{"formula": "the aqueous cleavage of the Si-Si bond of SiF2-Si on an edge of a ten-atom cage cut from silicon and capped with H, as on a (100) face (a cluster model of silicon) by NH2O⁻", "case": "3 further explicit waters, etchant at 1 mol/L, associative path", "xc": "ωB97M-V/SMD//B3LYP-D4", "remark": "this method missed its lab check", "fifth transition-state electronic energy relative to separated reactants (H-transfer step) [kJ/mol]": -111.0, "electronic energy ΔE of the product complex referenced to the free reactants [kJ/mol]": -220.9}